DFT results

At the DFT-HSE06 level, the point defect P_{N} (5-fold site) in N₅Nb₄ (I4/m, #87) (substitution level 1/20) shows a N(E) within ~0.4 eV of E_F of 0.176 states/eV per atom. At the DFT-HSE06 level, As₂AuHf₆ (P-62m, #189) (remark: doubtful: it includes the strain energy of another functional's geometry) shows an E_f of -0.67 eV/atom. At the MACE-MPA-0 (machine-learned potential) level, the neutral point defect Oᵢ in AuPt₈ (I4/mmm, #139) (Pt-rich environment, 27 atoms per supercell) shows a defect formation energy of 1.70 eV. According to HSEsol, AgHgRbSe₂(010) surface (C2/m, #12) (film 6.6 angstroms in thickness) has a CBM depth below vacuum of 2.96 eV. At the r2SCAN+rVV10 level, B1 yttrium monoantimonide(001) surface (film 12.2 angstroms in thickness) shows an E_surf of 0.73 J m-2. At the r2SCAN+SOC level, the neutral point defect V_{Se} (site 3 of 4) in Pt₃Se₈Ti (P-3m1, #164) (36-site supercell) shows a N(E) within ~0.4 eV of E_F of 0.291 states/eV per atom. According to DFT-PBEsol, the neutral point defect V_{Fe} in Fe₃Ni (R-3m, #166) (32-site supercell) has a N(E) within ~0.4 eV of E_F of 1.016 states/eV per atom, a spin polarization ratio near the Fermi energy of -33.83 %, a net magnetic moment of the simulation cell (spin only) of 63.42 μ_B and a maximum local spin moment of 2.650 μ_B. According to WC, the point defect Hg_{Zn} (site 2 of 2) in NiZn₃Zr₄ (P4/mmm, #123) (substitution level 1/12) (remark: doubtful: it includes the strain energy of another functional's geometry) has a substitutional energy of -0.34 eV.